compound, space group, case, method, remark, average carrier speed at the Fermi level [×10⁵ m/s]
Pd4S, P-421c, r2SCAN structure, LAK, -, 3.10
ScAgGe, P-62m, r2SCAN structure, r2SCAN+SOC, -, 3.23
Zr2Ir, I4/mcm, r2SCAN structure, LAK, the lattice has imaginary phonons at 295 K in one or more functionals, 3.44
intermetallic Lu2Ni2Al, Immm, "r2SCAN-relaxed structure, a < b < c", PBEsol, -, 4.77
half-Heusler NiMgSb, -, structure optimized with r2SCAN, PBEsol, -, 7.28
B2 TlCa, -, structure optimized with r2SCAN, HSE06, -, 12.0
intermetallic LiPt, P-6m2, structure optimized with r2SCAN, HSE06, -, 11.4
Bi8Ni8SI, P4, structure optimized with r2SCAN, HSE06, -, 4.73
C11b WSi2, -, structure optimized with r2SCAN, PBEsol, -, 7.38
intermetallic LuRh, Pm-3m, structure optimized with r2SCAN, r2SCAN+SOC, -, 7.02
ZrRhGe, Pnma, "r2SCAN structure, axes b < a < c", LAK, -, 3.26
TaNiAs, Pnma, "r2SCAN structure, axes b < a < c", PBEsol, -, 4.70
intermetallic Rh4Pb5, Fmmm, "r2SCAN-relaxed structure, a < b < c", PBEsol, -, 4.33
C15 Cr2Ta, -, structure optimized with r2SCAN, r²SCAN, -, 3.72
intermetallic SrPtSn, Pnma, r2SCAN-optimized geometry with lattice parameters b < a < c, r²SCAN, -, 5.77
Li2AgPb, F-43m, r2SCAN structure, PBEsol, -, 10.3
9R Li, -, structure optimized with r2SCAN, HSE06, -, 9.89
purple plague (Al2Au), Fm-3m, structure optimized with r2SCAN, r²SCAN, -, 12.4
Lu2Ni2In, Cmmm, "r2SCAN structure, axes c < a < b", PBEsol, -, 5.75
bismuth palladium oxide (Bi2PdO4), I4cm, structure optimized with r2SCAN, LAK, "it has a gap, or nearly one, in some functional, so may be no metal", 3.04
intermetallic LaPdTl, P-62m, structure optimized with r2SCAN, HSE06, -, 4.91
intermetallic La4MgIr, F-43m, structure optimized with r2SCAN, PBEsol, -, 1.69
LuAu2In, Fm-3m, r2SCAN structure, LAK, -, 10.4
lutetium nickel phosphide (LuNi4P2), P4_2/mnm, structure optimized with r2SCAN, HSE06, -, 3.75